Calculated properties

Si(110) surface with each topmost Si atom bonded to one H atom, etch step (*Si)(*SiH)2SiI + HI(g) → (*SiH)2SiI2 + *SiH (HI breaking the Si-Si back bond), simulation cell of 1.25 nm²
functional: transition-state theory on HSE06-D3(BJ)//r2SCAN+rVV10 with a CCSD(T) cluster correction
remark: r2SCAN+rVV10 missed its lab check on barriers
common logarithm of the rate in s⁻¹ per empty site for crossing the barrier from the gas at 1 Torr and 25 °C: -39.5
common logarithm of the rate in s⁻¹ per empty site for crossing the barrier from the gas at 1 Torr and 250 °C: -21.2
common logarithm of the rate in s⁻¹ per empty site for crossing the barrier from the gas at 1 Torr and 600 °C: -11.3
log10 of the rate constant in s⁻¹ for reaction from the adsorbed state at 25 °C: -33.3
log10 of the rate constant in s⁻¹ for reaction from the adsorbed state at 250 °C: -13.7

β-Si₃N₄(0001) surface with 6.0 NH₂/nm² and 6.0 NH/nm², reaction N-H* + SiH3Me → N-SiH2Me* + H2 (first ligand exchange), in-plane supercell area of 1.50 nm²
functional: transition-state theory on HSE06-D3(BJ)//r2SCAN+rVV10
remark: r2SCAN+rVV10 missed its lab check on barriers
log_10 r for barrier crossing from the gas phase (r in s⁻¹ per unoccupied site, p = 1 Torr, T = 100 °C): -11.7
log_10 r for barrier crossing from the gas phase (r in s⁻¹ per unoccupied site, p = 1 Torr, T = 200 °C): -8.8
log_10 r for barrier crossing from the gas phase (r in s⁻¹ per unoccupied site, p = 1 Torr, T = 300 °C): -6.9
log_10 r for barrier crossing from the gas phase (r in s⁻¹ per unoccupied site, p = 1 Torr, T = 400 °C): -5.6
log10 of the rate constant (s⁻¹) for reaction from the adsorbed state at 100 °C: -6.3
log10 of the rate constant (s⁻¹) for reaction from the adsorbed state at 200 °C: -2.6

hydroxylated (110) face of rutile SnO₂ with 4.7 terminal OH and 4.7 bridging OH per nm², reaction O-Sn(tBu)(NMe2)2* + H2O → O-Sn(tBu)(NMe2)(OH)* + HNMe2 (co-reactant's ligand exchange; following O-H* + Sn(tBu)(NMe2)3 → O-Sn(tBu)(NMe2)2* + HNMe2; the grafted Sn is bonded to one O of the surface), A = 1.29 nm² per surface cell
functional: transition-state theory on HSE06-D3(BJ)//r2SCAN+rVV10
remark: r2SCAN+rVV10 missed its lab check on barriers; a lower path may exist; sensitive to the slab's thickness
lg(r/s⁻¹) per free surface site, gas → TS, 1 Torr, 100 °C: 2.3
lg(r/s⁻¹) per free surface site, gas → TS, 1 Torr, 200 °C: 2.3
lg(r/s⁻¹) per free surface site, gas → TS, 1 Torr, 300 °C: 2.2
lg(r/s⁻¹) per free surface site, gas → TS, 1 Torr, 400 °C: 2.3
log10 of the rate constant in s⁻¹ from the adsorbed state at 100 °C: 5.9
log10 of the rate constant in s⁻¹ from the adsorbed state at 200 °C: 7.5

bare GaAs (001) slab with a c(4×4)β surface reconstruction, reaction CCl4(g) → CCl3* + Cl* (dissociative adsorption) at the two atoms of one dimer (bare As and bare As), at the center dimer of a dimer block, 1.28 nm² supercell
functional: transition-state theory on r2SCAN+rVV10
remark: this method missed its lab check on barriers; its electronic state is in doubt; the path was followed in a higher electronic state; the saddle may be that of another motion
lg(r/s⁻¹) per free surface site, gas → TS, 1 Torr, 400 °C: -3.0
lg(r/s⁻¹) per free surface site, gas → TS, 1 Torr, 550 °C: -1.8
lg(r/s⁻¹) per free surface site, gas → TS, 1 Torr, 700 °C: -1.0
log10 of the rate constant in s⁻¹ from the adsorbed state at 400 °C: 4.8
log10 of the rate constant in s⁻¹ from the adsorbed state at 550 °C: 6.4
log10 of the rate constant in s⁻¹ from the adsorbed state at 700 °C: 7.4

Ge(110) surface with each topmost Ge atom bonded to one H atom, etch step (*Ge)(*GeH)2Ge• + CH3Cl(g) → (*Ge)(*GeH)2GeCl + CH3(g) (the dangling bond taking Cl from CH3Cl), simulation cell of 1.36 nm²
functional: transition-state theory on HSE06-D3(BJ)//r2SCAN+rVV10 with a CCSD(T) cluster correction
remark: this method missed its lab check on barriers; semilocal DFT tends to lower or remove radicals' barriers
common logarithm of the rate in s⁻¹ per empty site for crossing the barrier from the gas at 1 Torr and 25 °C: -4.2
common logarithm of the rate in s⁻¹ per empty site for crossing the barrier from the gas at 1 Torr and 250 °C: -0.8
common logarithm of the rate in s⁻¹ per empty site for crossing the barrier from the gas at 1 Torr and 600 °C: 1.3
log10 of the rate constant in s⁻¹ for reaction from the adsorbed state at 25 °C: 1.7
log10 of the rate constant in s⁻¹ for reaction from the adsorbed state at 250 °C: 6.3

Si₀.₅Ge₀.₅(100) with each Si–Ge dimer capped by OH at Si and H at Ge, alternating sides along the row, etch step (*Ge)2(*GeH)Si(OH) + HF(g) → (*Ge)2SiF(OH) + *GeH2 (HF breaking the Si-Ge dimer bond), Si site with initial bond lengths Si-O 1.66 Å and Si-Ge 2.39, 2.39, 2.46 Å, breaking the 2.46 Å bond, 1.22 nm² cell
functional: transition-state theory on rev-vdW-DF2//r2SCAN+rVV10
remark: r2SCAN+rVV10 missed its lab check on barriers; one random arrangement of the alloy
common logarithm of the rate in s⁻¹ per empty site for crossing the barrier from the gas at 1 Torr and 25 °C: -11.3
common logarithm of the rate in s⁻¹ per empty site for crossing the barrier from the gas at 1 Torr and 250 °C: -5.2
common logarithm of the rate in s⁻¹ per empty site for crossing the barrier from the gas at 1 Torr and 600 °C: -1.9
log10 of the rate constant in s⁻¹ for reaction from the adsorbed state at 25 °C: -10.5
log10 of the rate constant in s⁻¹ for reaction from the adsorbed state at 250 °C: -0.3
log10 of the rate constant in s⁻¹ for reaction from the adsorbed state at 600 °C: 5.2

H-terminated Ge(001)-(2×1), reaction SiH3CH3(g) + H* → SiH2CH3* + H2(g) (exchange with a surface group; the two bonds swap partners) at a surface Sn atom next to Ge, A = 2.56 nm² per surface cell
functional: transition-state theory on ωB97M-V//r2SCAN+rVV10 with a CCSD(T) cluster correction
remark: not checked against measurements; a lower path may exist
lg(r/s⁻¹) per free surface site, gas → TS, 1 Torr, 300 °C: -16.4
lg(r/s⁻¹) per free surface site, gas → TS, 1 Torr, 400 °C: -13.5
lg(r/s⁻¹) per free surface site, gas → TS, 1 Torr, 500 °C: -11.4
log10 of the rate constant in s⁻¹ from the adsorbed state at 300 °C: -8.7
log10 of the rate constant in s⁻¹ from the adsorbed state at 400 °C: -5.6
log10 of the rate constant in s⁻¹ from the adsorbed state at 500 °C: -3.2

hydroxylated β-Ga₂O₃ substrate, (010) face, OH site density 5.8 nm^-2 (terminal) and 5.8 nm^-2 (bridging), reaction O-ZnMe* + H2O → O-Zn(OH)* + CH4 (co-reactant's ligand exchange; following O-H* + ZnMe2 → O-ZnMe* + CH4; the grafted Zn is bonded to one O and two OH of the surface), A = 1.37 nm² per surface cell
functional: transition-state theory on RPBE//r2SCAN+rVV10
remark: r2SCAN+rVV10 missed its lab check on barriers
lg(r/s⁻¹) per free surface site, gas → TS, 1 Torr, 100 °C: -13.1
lg(r/s⁻¹) per free surface site, gas → TS, 1 Torr, 200 °C: -10.1
lg(r/s⁻¹) per free surface site, gas → TS, 1 Torr, 300 °C: -8.1
lg(r/s⁻¹) per free surface site, gas → TS, 1 Torr, 400 °C: -6.7